r2SCAN+rVV10 predicts that Cd3(AsO4)2 [P21/c] has a shear modulus μ of 27 GPa and an E of 71 GPa.
HSE06 predicts that BaPbCl<sub>2</sub>F<sub>2</sub> [No. 99] has a calculated energy band gap of 5.1 eV.
HSE06 predicts that Y<sub>3</sub>In<sub>2</sub>Ga<sub>3</sub>O<sub>12</sub> garnet has a ΔH<sub>f</sub> of -2.6 eV per atom.
r2SCAN predicts that Sr3Ge2B6O16 [P-1] has a shear modulus μ of 51 GPa and an E of 129 GPa.
r2SCAN+rVV10 gives cobalt(II) telluride (CoTe) [No. 194] a plasma frequency along the a axis of 1.99 eV, a plasma frequency along the b axis of 1.99 eV, an ω<sub>p</sub>,c of 2.27 eV and a max. eigenvalue of the ω<sub>p</sub> tensor of 2.27 eV.
r2SCAN predicts that Ti<sub>2</sub>VC<sub>3</sub> [No. 164] has an atomic volume of 10 Å^3/atom.
Boltzmann equation in r2SCAN, with Cd's mass set to 200.6 gives Cd<sub>2</sub>ZnS<sub>3</sub> [No. 36] (temperature: 300, mass of: Cd, mass: 200.6) a relative coherence contribution to the lattice thermal conductivity at 300 K (BTE, r2SCAN, one element's mass changed) of 1.27 %, a four-phonon scattering fraction for heat-carrying modes at 300 K from the Boltzmann transport equation with r2SCAN and an altered atomic mass for one element of 17.5 %, a mean free path Λ<sub>50</sub> at which the normalized cumulative κ<sub>lat</sub> reaches 0.5 (r²SCAN BTE, one element's mass modified, T = 300 K) of 204.4 nm, a lattice thermal conductivity along the a axis at 300 K from the Boltzmann transport equation in r2SCAN with the atomic mass of one element changed of 5.30 W/m·K, a phonon thermal conductivity along the b axis at T = 300 K from r²SCAN Boltzmann transport calculations with the mass of one atomic species modified of 5.58 W/m·K and a lattice thermal conductivity along the c axis at 300 K (BTE, r2SCAN, one element's mass modified) of 6.08 W/m·K.
spin-polarised G0W0@r2SCAN predicts that CoAs<sub>2</sub>O<sub>6</sub> [No. 162] (start: r²SCAN) has an E(lowest empty d) − E<sub>CBM</sub> (G0W0, r2SCAN starting point) of 0.00 eV.
Boltzmann equation in r2SCAN gives calcium ferrate(VI) (CaFeO<sub>4</sub>) [No. 88] (remark: without scattering by spins) a lattice thermal conductivity anisotropy κ<sub>max</sub>/κ<sub>min</sub> at 300 K (r2SCAN) of 1.6, a smallest principal value of the lattice thermal conductivity tensor at 300 K calculated with the r²SCAN functional of 2.22 W/m·K and a mean κ<sub>lat</sub> at T = 300 K obtained by solving the phonon Boltzmann equation with r2SCAN force constants of 3.12 W/m·K.
r2SCAN+rVV10 gives Bi<sub>3</sub>ScS<sub>6</sub> [No. 148] a mass per unit volume of 5.51 g/cm³, an energy relative to competing phases of 61 meV atom⁻¹ and a cohesive energy of 3.84 eV per atom.
r2SCAN predicts that Zn<sub>3</sub>Hf<sub>2</sub>O<sub>7</sub> [No. 36] has a max. principal κ<sub>L</sub> (300 K, BTE, r2SCAN) of 3.41 W/m·K.
r2SCAN predicts that delta-Pd2Al3 [P-3m1] has an atomic volume of 16 Å^3/atom.